DFT results

crystal & system & method & remark & vacuum work function [eV] \\
\hline
SnIn$_{2}$Se$_{2}$Te$_{2}$ & 2D form & rVV10 & doubtful & 5.23 \\
NbSnSe$_{2}$Te$_{2}$ & 2D form & PBE & doubtful & 4.92 \\
CuGaSeTe & 2D form & rSCAN & doubtful & 5.41 \\
WMo$_{3}$SeTe$_{7}$ & 2D form, ε$_{biax}$ = +0.5% in plane & PBEsol & doubtful & 4.55 \\
Zr$_{2}$SSe$_{2}$Te & 2D form, ε$_{biax}$ = +2% in plane & WC & - & 5.08 \\
Ge$_{2}$SSe$_{3}$ & 2D form & LDA & doubtful & 5.68 \\
ZrSnSe$_{4}$ & 2D form & PBE & - & 5.71 \\
Zr2SnPtTe8 & sheet & PBE & - & 4.92 \\
SnSeTe & 2D form, fixed MoSeTe cell & PBEsol & doubtful & 5.69 \\
CrNbSe$_{4}$ & 2D form, ε$_{biax}$ = +1.2% in plane & HSE06 & doubtful: this k-mesh is coarse for a metal & 5.52 \\
MgSiS$_{3}$ & 2D form & rev-vdW-DF2 & doubtful & 5.06 \\
NbMoSe4 & sheet & PBE & - & 5.49 \\
NiSe (nickel monoselenide) & 2D form, ε$_{biax}$ = +2% in plane & PBEsol & - & 4.57 \\
CoVS$_{2}$Br$_{2}$ & 2D form & PBE & doubtful & 4.97 \\
W2SSe3 & sheet & PBEsol & - & 5.08 \\
Sn$_{2}$HfTe$_{4}$Se$_{2}$ & 2D form & PBEsol & - & 5.20 \\